DFT-HSE06 predicts that SrBaSbI [R3m] has a lattice parameter a of 4.968 Å, a c-axis length of 24.35 Å, a mass per unit volume of 4.533 g/cm3 and a mean NN distance of 3.408 Å.
DFT-r2SCAN predicts that UNa4O5 [I4/m] (uniaxially strained by +1.5% along [001]) has a calculated min. direct gap of 2.441 eV.